| compound | case | method | remark | result |
|---|---|---|---|---|
| α-cristobalite SiO<sub>2</sub>(101) with a single-silanol density of 4.9 nm⁻² | band of the symmetric Si-H stretch of SiH2 bonded to Cl and O (one mode per cell) at the reacting site after the step O-SiMe3* + SiH2Cl2 → O-SiH2Cl* + SiMe3Cl (earlier: SiMe3(NMe2) binds at O-H and loses NMe2 as HNMe2), 1.6 nm² cell | GGA-PBEsol | such values missed their lab check in r2SCAN+rVV10; the product may have lower forms | harmonic frequency 2187 1/cm |
| bare Mo(110) | band of the rock of CH3 bonded to O (2 modes per cell) at the reacting site before the step OMe* + H* → MeOH (earlier: MeOH dissociates at a bond to H), 1.1 nm² cell | r²SCAN+rVV10 | such values missed their lab check in r2SCAN+rVV10 | intensity-weighted ⟨ν̃_harm⟩ 1163 1/cm; ω<sub>harm</sub> (D in place of H) 905 1/cm |
| hydroxylated m-HfO<sub>2</sub>(-111) surface (OH coverage: 2.3 nm⁻² terminal, 2.3 nm⁻² bridging) | band of the C-F stretch of CF bonded to C and two F (one mode per cell) at the reacting site after the step OH* + CF3COOH → O2CCF3* + H2O, 1.3 nm² cell | GGA-PBEsol | such values missed their lab check in r2SCAN+rVV10; the product may have lower forms | harmonic frequency 1174 1/cm |
| a-InGaZnO<sub>4</sub> surface at a coverage of 6.9 OH/nm² | band of the C-C stretch of CH3 bonded to C (mixed with the O-C stretch of CH2 bonded to C and O; the higher in wavenumber of 2 such; one mode per cell) at the reacting site after the step O-H* + Si(OEt)4 → O-Si(OEt)3* + EtOH, 1.2 nm² cell | rev-vdW-DF2 | such values missed their lab check in r2SCAN+rVV10; one small patch, and a learned potential made the glass; the product may have lower forms | harmonic frequency 1055 1/cm |
| hydroxylated α-Al2O3(0001), with 15.3 bridging OH per nm² | band of the rock of CH3 bonded to Si (mixed with the antisymmetric Si-C stretch of CH3 bonded to Si; the 3rd highest in wavenumber of 3 such; 2 modes per cell) at the reacting site before the step O-SiMe3* + Al2Me6 → O-Al2Me5* + SiMe4 (earlier: SiMe3(NMe2) binds at O-H and loses NMe2 as HNMe2), 1.4 nm² cell | r²SCAN+rVV10 | such values missed their lab check in r2SCAN+rVV10 | intensity-weighted ⟨ν̃_harm⟩ 660 1/cm; ω<sub>harm</sub> (D in place of H) 507 1/cm |
| 4H-SiC | complex of a carbon-on-silicon antisite and a vanadium dopant on a silicon site, 4H polytype, charge 0, C1 symmetry, local vibrational mode: the 3rd highest of 6, mostly of atoms other than the defect's C, in a phonon gap | r²SCAN | its lab check passed, but had no case like this | harmonic vibrational frequency 697 1/cm; harmonic wavenumber ν̃ with the defect's carbon-12 atom replaced by carbon-13 695 1/cm |
| InP | carbon-oxygen pair (C<sub>P</sub>–O<sub>P</sub>), charge 0, Cs symmetry, local vibrational mode: the 6th highest of 6, in a phonon gap | r²SCAN | its lab check passed, but had no case like this; the structure may be metastable in r2SCAN | harmonic vibrational frequency 226 1/cm; harmonic vibrational frequency with ¹⁸O substituted for ¹⁶O at the defect O atom 216 1/cm |
| Si(100)-(2×1) with the dangling bond of each dimer atom saturated by H | band of the N-C stretch of CH2 bonded to C and N (mixed with the N-C stretch of CH3 bonded to N; one mode per cell) at the reacting site after the step Si-H* + Hf(NEtMe)4 → Si-NEtMe* + HfH(NEtMe)3, 1.2 nm² cell | rev-vdW-DF2 | the product may have lower forms | harmonic frequency 1153 1/cm |